{"formula": "Cu2Sb-type AlGeMn", "xc": "DFT (PBEsol)", "lattice constant a [Å]": 3.851, "lattice constant c [Å]": 5.816, "experimental value": "a = 3.91, c = 5.943 Å (tetragonal, X-ray diffraction)"}
{"formula": "PdTe", "sg": "R3m", "case": "Bi substituting for Te, 6.67% Bi", "xc": "DFT (PBEsol)", "electronic DOS in a window of about ±0.4 eV centered on the Fermi energy [states/eV per atom]": 0.432}
{"formula": "Ir7Al", "sg": "Fm-3m", "xc": "mBEEF", "electronic DOS in a window of about ±0.4 eV centered on the Fermi energy [states/eV per atom]": 0.793}
{"formula": "BaCa2LaNi", "sg": "P4/mmm", "case": "neutral Ca_La, 30-atom cell, chemical potentials of the pure elements", "xc": "PET-OMAD-S (machine-learned potential)", "formation energy [eV]": 0.1}